{"compound": "SrBiO2(NO3)", "space_group": "Cm", "method": "r2SCAN", "rms displacement at 298 K (N, a) [Å]": 0.122, "rms displacement at 298 K (N, b) [Å]": 0.134, "rms displacement at 298 K (N, c) [Å]": 0.129, "rms displacement at 298 K (O, a) [Å]": 0.170, "rms displacement at 298 K (O, b) [Å]": 0.172, "rms displacement at 298 K (O, c) [Å]": 0.158}
{"compound": "Ruddlesden–Popper O7Sr3Ti2", "method": "r2SCAN", "rms displacement at 298 K (Sr, c) [Å]": 0.071, "rms displacement at 298 K (Sr, perpendicular to c) [Å]": 0.084, "rms displacement at 298 K (Ti, c) [Å]": 0.070, "rms displacement at 298 K (Ti, perpendicular to c) [Å]": 0.061, "rms displacement at 298 K (O, c) [Å]": 0.084, "rms displacement at 298 K (O, perpendicular to c) [Å]": 0.089}
{"compound": "Cu3PS4", "space_group": "I-42m, #121", "system": "CB electrons", "method": "HSE06 + spin-orbit coupling", "Seebeck coefficient at 600 K (doping 1e+18 per cm³) [μV/K]": -607, "Seebeck coefficient at 600 K (doping 1e+19 per cm³) [μV/K]": -410, "Seebeck coefficient at 600 K (doping 1e+20 per cm³) [μV/K]": -223, "Seebeck coefficient at 600 K (doping 1e+21 per cm³) [μV/K]": -100}
{"compound": "PTm", "space_group": "Fm-3m, #225", "method": "r2SCAN + spin-orbit coupling", "remark": "The undoped crystal's own electrons and holes change the coefficient by 10 μV/K or more up to 10²¹ per cm³ at 300 K, up to 10²¹ at 600 K and up to 10²¹ at 900 K, and the second set's often at heavier doping and lower temperature too. Those values, of which some even have their sign reversed, hang on the overlap, and on giving electrons and holes the same relaxation time. r2SCAN can close a real gap. In the DFT code and without spin-orbit coupling, HSE06 gives these bands no gap", "undoped Seebeck coefficient with scattering by density of states (300 K) [μV/K]": -5, "undoped Seebeck coefficient with scattering by density of states (600 K) [μV/K]": -10, "undoped Seebeck coefficient with scattering by density of states (900 K) [μV/K]": -15}
{"compound": "D03-ordered CoFe3", "system": "at a temperature of 600 K", "method": "r2SCAN", "median free path (heat carriers) [nm]": 23, "median speed (heat carriers) [km/s]": 3.0, "median lifetime (heat carriers) [ps]": 6.9}
{"compound": "S", "space_group": "P3221, #154", "method": "r2SCAN+rVV10", "mean on site force constant (S) [N/m]": 150}
{"compound": "AgBa3BiO6", "space_group": "R-3c, #167", "system": "at a temperature of 300 K", "method": "r2SCAN", "cubic forces at classical thermal displacements percent of harmonic": 19, "four phonon percent of heat carrying phonons scattering": 23, "tunnelling percent of conductivity": 27}
{"compound": "Cr2O9Sr3Ti", "space_group": "C2, #5", "method": "r2SCAN+U", "rms displacement at 298 K (Sr, a) [Å]": 0.076, "rms displacement at 298 K (Sr, b) [Å]": 0.075, "rms displacement at 298 K (Sr, c) [Å]": 0.076, "rms displacement at 298 K (Cr, a) [Å]": 0.056, "rms displacement at 298 K (Cr, b) [Å]": 0.053, "rms displacement at 298 K (Cr, c) [Å]": 0.054}
{"compound": "SrIn2P2", "space_group": "P63/mmc", "method": "r2SCAN+rVV10", "rms displacement along one axis at 298 K (Sr) [Å]": 0.094, "rms displacement along one axis at 298 K (In) [Å]": 0.095, "rms displacement along one axis at 298 K (P) [Å]": 0.088}
{"compound": "ottemannite S3Sn2", "method": "r2SCAN+rVV10", "percent change of axes for 1 percent of volume (a)": 0.48, "percent change of axes for 1 percent of volume (b)": 0.04, "percent change of axes for 1 percent of volume (c)": 0.49}
{"compound": "BiAsSe", "space_group": "Pnma", "system": "at 300 K", "method": "r2SCAN+rVV10", "lattice thermal conductivity within one 100 nm grain (a) [W/(m K)]": 1.2, "lattice thermal conductivity within one 100 nm grain (b) [W/(m K)]": 3.6, "lattice thermal conductivity within one 100 nm grain (c) [W/(m K)]": 0.73}
{"compound": "CdMgTe4Zn2", "space_group": "I-42m, #121", "method": "r2SCAN+rVV10 and r2SCAN", "elastic constant (C11) [GPa]": 59.5, "elastic constant (C12) [GPa]": 38.2, "elastic constant (C13) [GPa]": 38.6, "elastic constant (C33) [GPa]": 63.7, "elastic constant (C44) [GPa]": 23.5, "elastic constant (C66) [GPa]": 25.5}
{"compound": "CuLa4O7", "space_group": "C2/m, #12", "system": "at a temperature of 600 K", "method": "r2SCAN", "lattice thermal conductivity [W/(m K)]": 2.1, "isotopically pure lattice thermal conductivity [W/(m K)]": 2.1, "lattice thermal conductivity in 100 nm grains [W/(m K)]": 1.8, "lattice thermal diffusivity [mm²/s]": 0.81, "isochoric heat capacity [MJ/(m³ K)]": 2.62, "heat capacity weighted anharmonic linewidth percent of frequency": 7.3}
{"compound": "Pb2CdTeO6", "space_group": "C2/c", "method": "r2SCAN", "mean phonon frequency (Pb) [cm-1]": 75, "mean phonon frequency (Cd) [cm-1]": 127, "mean phonon frequency (Te) [cm-1]": 248, "mean phonon frequency (O) [cm-1]": 386}
{"compound": "YPSe2S2", "space_group": "P-1", "method": "r2SCAN+rVV10 and r2SCAN", "electron Frohlich coupling": 2.04, "electron polaron binding [meV]": 41, "electron polaron mass [m_e]": 1.2, "mean longitudinal polar phonon [meV]": 20}
{"compound": "B7BrCr3O13", "space_group": "F-43c, #219", "method": "r2SCAN+U and HSE06", "strongest infrared line [cm-1]": 965, "strongest infrared line's intensity [km/mol]": 10367, "total infrared intensity [km/mol]": 21605, "highest polar longitudinal frequency [cm-1]": 1250}